Calculated properties

crystal & symmetry & case & theory & remark & result & lab value \\
\hline
(331)-oriented G-phase Mg$_6$Ni$_{16}$Ge$_7$ surface & - & spin-paired calculation & r2SCAN & - & surface energy 1.7 J/m^2 & - \\
MnIn$_{15}$Se$_{16}$S$_8$ & #1 & - & r2SCAN+rVV10 & the magnetic order is undecided & highest magnetic moment on any atom 3.65 Bohr magnetons; magnetization 0.04 T; energy of the lowest non-ferromagnetic order relative to the ferromagnetic state 0.0 meV per magnetic atom & - \\
BaMn8O16 & P2/c & - & r2SCAN+U & - & ρ 4.93 g/cm^3; energy relative to competing phases -15 meV per atom & BaMn8O16 (hollandite): density 4.95 g/cm³ \\
La$_3$Ir$_2$Cu & #62 & - & r2SCAN & - & enthalpy of formation -0.6 eV/atom & - \\
Ti$_2$Pd$_9$Sb & #123 & - & r2SCAN & - & G 73 GPa; Young's modulus of elasticity 193 GPa & - \\
(100)-oriented L10 NiCu surface & - & - & r2SCAN & - & surface energy 2.1 J/m^2 & - \\
(001)-oriented Fe$_4$CoSiB$_2$ surface & #140 & - & r2SCAN & - & COOH adsorption energy (r2SCAN) -1.38 eV; HCOO adsorption energy (r2SCAN) -2.11 eV; COOH adsorption energy minus HCOO adsorption energy with the r2SCAN meta-GGA functional 0.724 eV & - \\
Ba$_2$PbO$_3$ & #2 & - & r2SCAN & - & enthalpy of formation -2.3 eV/atom & - \\
Fe2GeO4 & Fd-3m & u: Fe 3 & r2SCAN+U with 3 eV on Fe & - & η$_{OER}$ 0.77 V; ΔG(OH* → O*) 2.00 eV; OH* binding free energy ΔG_OH 0.45 eV & - \\
Ni$_7$PdSi$_8$ & #2 & single aluminum impurity atom & r2SCAN & - & enthalpy of dissolution per Al atom -0.46 eV; dissolution energy of aluminum at saturation 0.40 eV; relaxation volume of the Al solute 1.1 Å3 & - \\
cubic perovskite SrNbO3 & Pm-3m & - & r2SCAN+rVV10 & - & G 92 GPa; Young's modulus of elasticity 238 GPa & - \\
Sc$_2$CoCuSn$_2$ & #26 & - & LDA & - & ρ 7.23 g/cm^3; energy relative to competing phases 45 meV per atom; density of states at the Fermi level 0.56 per eV per atom & - \\